According to AM05, Zn₃Au (P6̄m2, hexagonal) has a D(E) averaged from about 0.2 eV below to about 0.2 eV above EF of 0.215 states/eV per atom.